Formula & Space group & System & Method & Remark & Result \\
\hline
In2AlTe4 & I-42m & (101) surface, 5.7 Å film & TM & - & density of states within about 0.2 eV of the Fermi level 0.613 states/eV per atom \\
As1 Os1 Zr1(10$\bar{1}$0) surface & P$\bar{6}$2m & 11.3 Å film & r²SCAN & - & density of states within about 0.2 eV of the Fermi level 0.499 states/eV per atom \\
Mo1 Se6 V1 W1 & Cm & 2D sheet, 1 layer & LDA & - & density of states within about 0.2 eV of the Fermi level 0.380 states/eV per atom; spin polarisation near the Fermi level 0.92 %; largest spin moment on one atom 0.582 μB \\
O5 Ru1 W1(100) surface & Pmma & 7.7 Å film & HSE03 & - & density of states within about 0.2 eV of the Fermi level 0.303 states/eV per atom \\
Ca1 Ga1 Ge1 Rh2(100) surface & I4mm & 4.2 Å film & r2SCAN+SOC & - & density of states within about 0.2 eV of the Fermi level 0.665 states/eV per atom \\
Ca3IrIn3Ge2 & P-62m & (10-10) surface, 6.3 Å film & HSE & - & density of states within about 0.2 eV of the Fermi level 0.573 states/eV per atom \\
Cu1 Nb1 Ru2 Ta2(110) surface & P4mm & 8.5 Å film & r2SCAN+SOC & - & density of states within about 0.2 eV of the Fermi level 0.623 states/eV per atom \\
Ga2 Rh3 V1 & P4/mmm & - & vdW-DF3-opt2 & - & density of states within about 0.2 eV of the Fermi level 0.509 states/eV per atom \\
Ge2 La1 Pd1 Si1(100) surface & I4mm & 11.1 Å film & r²SCAN & - & density of states within about 0.2 eV of the Fermi level 0.388 states/eV per atom \\
La4CoBi2 & I4/mmm & (100) surface, 7.4 Å film & r²SCAN & - & density of states within about 0.2 eV of the Fermi level 0.905 states/eV per atom \\
Pd3Sn & I4/mmm & (100) surface, 6.1 Å film & SOGGA & - & density of states within about 0.2 eV of the Fermi level 0.444 states/eV per atom \\
Sn1 Ti2(001) surface & Cmcm & 11.1 Å film & BEEF-vdW & - & density of states within about 0.2 eV of the Fermi level 1.528 states/eV per atom \\
Fe1 Ti2(110) surface & I4/mmm & 12.5 Å film & GGA-PBEsol & - & density of states within about 0.2 eV of the Fermi level 0.939 states/eV per atom \\
Al1 In1 S2 & C2/m & - & r²SCAN & - & density of states within about 0.2 eV of the Fermi level 0.039 states/eV per atom \\
Cu1 Mg1 S2 & P3m1 & - & MGGAC & - & density of states within about 0.2 eV of the Fermi level 0.653 states/eV per atom; mean Fermi velocity 2.834 10⁵ m/s \\
Ga2 Mg1(0001) surface & P6$_{3}$/mmc & 13.6 Å film & optB88-vdW & doubtful & density of states within about 0.2 eV of the Fermi level 0.428 states/eV per atom \\
Al1 Ga2 Ru3 & - & thin (010)-oriented layer, about 13 Å thick ({110} on the underlying cubic axes), with Si for the outermost Ga & HSE & - & density of states within about 0.2 eV of the Fermi level 0.406 states/eV per atom \\
Ag2 Cu1(101) surface & P4/nmm & 8.2 Å film & HSE & - & density of states within about 0.2 eV of the Fermi level 0.279 states/eV per atom \\
Ag1 Al1 Zr1(11$\bar{2}$0) surface & P$\bar{6}$m2 & 9.0 Å film & HSE & - & density of states within about 0.2 eV of the Fermi level 0.733 states/eV per atom \\
Ba1 Ga2 Ni3(001) surface & P$\bar{1}$ & 13.9 Å film & SOGGA & - & density of states within about 0.2 eV of the Fermi level 0.761 states/eV per atom \\
In1 Np2 Rh2 & P4/mbm & - & r²SCAN & - & density of states within about 0.2 eV of the Fermi level 1.059 states/eV per atom; spin polarisation near the Fermi level 47.99 %; largest spin moment on one atom 3.379 μB \\
Hf1 In2 & - & thin (010)-oriented layer, about 14 Å thick, with Cd for the outermost In & GGA-PBEsol & - & density of states within about 0.2 eV of the Fermi level 0.582 states/eV per atom \\
Au3 In4 Sn2(100) surface & I$\bar{4}$m2 & 9.3 Å film & r²SCAN & - & density of states within about 0.2 eV of the Fermi level 0.384 states/eV per atom \\
Rh2NiAl4 & R-3m & (11-20) surface, 10.3 Å film & GGA-PBEsol & - & density of states within about 0.2 eV of the Fermi level 0.445 states/eV per atom \\
CdI2-type TiTe$_{2}$ & - & 2D sheet, 3 layers & r2SCAN+rVV10 & - & density of states within about 0.2 eV of the Fermi level 0.405 states/eV per atom \\
Mo3 Nb2 W1(010) surface & Cmmm & 13.5 Å film & HSE & doubtful & density of states within about 0.2 eV of the Fermi level 0.488 states/eV per atom \\
Bi2 Co1 Ti4(101) surface & I4/mcm & 10.9 Å film & GGA-PBEsol & - & density of states within about 0.2 eV of the Fermi level 1.118 states/eV per atom \\
YAu4Zn3 & R-3m & (10-10) surface, 3.8 Å film & LDA & doubtful & density of states within about 0.2 eV of the Fermi level 0.448 states/eV per atom \\
YGa3Al2 & P-3m1 & (10-10) surface, 15.7 Å film & GGA-PBEsol & - & density of states within about 0.2 eV of the Fermi level 0.357 states/eV per atom \\
Rh3Sn4 & C2/m & (100) surface, 6.3 Å film & r2SCAN+rVV10 & - & density of states within about 0.2 eV of the Fermi level 0.547 states/eV per atom \\
Co2 Fe5 Ni1 Pt2(110) surface & P4mm & 3.8 Å film & HSE & - & density of states within about 0.2 eV of the Fermi level 0.204 states/eV per atom; spin polarisation near the Fermi level -7.57 %; largest spin moment on one atom 3.578 μB \\
Ge1 Hf4 Si1(100) surface & I422 & 6.5 Å film & v2-sregTM & - & density of states within about 0.2 eV of the Fermi level 0.806 states/eV per atom \\